crystal  symmetry  case  functional  remark  result
dimolybdenum trisulfide  P2_1/m  +2.4% biaxial strain in the (100) plane  GFN1-xTB (tight binding)  doubtful: it relaxed to a cell whose proportions differ from the given one's by over 8%  DOS within ~0.2 eV of EF 0.215 states/eV per atom; ΔE vs. the undeformed cell 6.655 meV atom⁻¹; average in-plane stress (σxx + σyy)/2 (tensile > 0) 2.215 GPa
HfN3Ti2  I4/mmm  -  WC  -  DOS within ~0.2 eV of EF 0.364 states/eV per atom
Ge3Ni8Si  Imm2  at 12 GPa  PBEsol  -  maximum distance from Ni to its first-shell neighbors 2.600 Å; volumetric strain -5.041 %
CuKMoN2  P-4m2  -  PBEsol  doubtful  DOS within ~0.2 eV of EF 0.570 states/eV per atom
Ge5Si4Sn  I-4m2  -  GFN1-xTB (tight binding)  doubtful: the gap is so narrow that the bands may be inverted  average electron effective mass 0.24 m_e
Hf2S3Se3Ti  -  freestanding sheet, +1% biaxial strain in its plane  PBE  -  calculated min. direct gap 0.773 eV
CoF4Ni  Cmmm  -  PBE  doubtful: the run may have ended in a false, metastable or unconverged electronic or spin state  lowest optical-branch frequency at the BZ center (negative for an imaginary mode) 78.74 cm-1
diindium triselenide  -  freestanding sheet  HSE06@PBE  -  EA 5.62 eV
titanium(III) oxide chloride  -  freestanding sheet, on the lattice of VOCl  PBEsol  -  DOS within ~0.2 eV of EF 0.456 states/eV per atom
Br2FNa  P4/mmm  -  HSE06  -  calculated energy gap 1.50 eV
Al2CoLi  Fm-3m  -  r2SCAN  -  E_f -0.32 eV/atom
B2InN3  P3m1  -  LDA  doubtful: it includes the strain energy of another functional's geometry  E_f -0.42 eV/atom
Ge2Si  I-4m2  -2% biaxial strain in the (110) plane  r2SCAN  -  calculated energy gap 0.47 eV
NbSbSe4  Cmmm  -  MACE-MPA-0 (machine-learned potential)  -  mean atomic volume 27.6 Å3/atom
Cl2H4MgO2  C2/m  +2.25% shear strain between [001] and [010]  PBE  -  lowest optical-branch frequency at the BZ center (negative for an imaginary mode) 56.14 cm-1; mean high-frequency relative permittivity 2.459; long-wavelength index of refraction (isotropic average) 1.568
10H-carborundum  P3m1  +2.4% biaxial strain in the (0001) plane  PBEsol  -  lattice strain perpendicular to the (0001) planes -0.488 %